Formula & Symmetry & Functional & Result \\
\hline
In4IrNiY2 & Amm2 & DFT-r2SCAN & real part of the dielectric constant at a wavelength of 633 nm 0.80; imaginary part of the dielectric function at 633 nm 19 \\
PbSrCs2F6 & Fm-3m & DFT-r2SCAN & nearest-neighbour bond length d(Sr–F) 2.38 Å; nearest-neighbour bond length d(Pb–F) 2.42 Å; nearest-neighbour bond length d(Cs–F) 3.39 Å \\
Hg2PO3F & Ibam & DFT-r2SCAN & VB1–VB2 splitting 0.55 eV \\
IrFe8Zr3 & R3m & DFT-r2SCAN & D(EF) with spin-orbit interaction 0.71 per eV per atom; atomization energy per atom with SOC 5.22 eV per atom \\